Computed values

Formula; Symmetry; System; Method; Result
Al₃In₃Se₂Te₄; No. 8; (001)-plane biaxial strain: -0.5%; HSE06+D3; "d_max from Al to its first coordination shell 2.727 angstrom; perpendicular strain ε⊥ along the (001) normal 0.129 %"
ordered AlP₀.₅As₀.₅; No. 160; (101̄0)-plane biaxial strain: -1.6%; hybrid DFT (HSE06); "d_max from Al to its first coordination shell 2.428 angstrom; perpendicular strain ε⊥ along the (101̄0) normal 1.073 %"
Ta5Al; C2/m; at 3 GPa; DFT (r2SCAN); "d_max from Al to its first coordination shell 3.466 angstrom; volume change -1.551 %"
InAl3P3Sb; Pmm2; +1% uniaxial strain along [001]; DFT (r2SCAN); "d_max from Al to its first coordination shell 2.616 angstrom; mean lateral strain ε_lat -0.322 %"
Mg12Ag2AlGa; Cmmm; +0.5% biaxial strain in the (001) plane; DFT-PBEsol; "d_max from Al to its first coordination shell 3.227 angstrom; perpendicular strain ε⊥ along the (001) normal -0.720 %"